First-principles data

At the r²SCAN level, orthorhombic Ag1 Cs2 Cu1 O4(010) surface (space group Amm2) (5.2 Å thin film) shows an ionization energy of 3.24 eV. At the rVV10 level, a 2D sheet of trigonal Br1 Sb1 Te1 (space group P3m1) (2-layer slab) (remark: doubtful) shows an ionization energy of 6.49 eV. At the LDA level, the (11-20) surface of SrAuP (space group P-6m2) (4.3 Å film) shows an ionization energy of 3.19 eV. At the HSE06 level, a film, in (11-20) orientation, of As1 Bi1 Hg1 (≈8 Å thick, Hg → Cd substitution at the outermost Hg sites) shows an ionization energy of 4.15 eV. At the GGA-PBEsol level, orthorhombic Ag1 Cu1 S1(100) surface (space group Pnma) (7.9 Å thin film) shows an ionization energy of 3.67 eV. According to HSE06, monoclinic O6 Sn1 Sr2 Zr1(010) surface (space group P2_1/c) (8.7 Å thin film) has an ionization energy of 6.84 eV. At the HSE06 level, orthorhombic perovskite LaVO3(100) surface (8.2 Å thin film) (remark: not the ground state) shows an ionization energy of 4.35 eV. At the r²SCAN level, a 2D sheet of monoclinic Hf2 Se7 Te3 Zr3 (space group Cm) (2-layer slab) shows an ionization energy of 5.13 eV.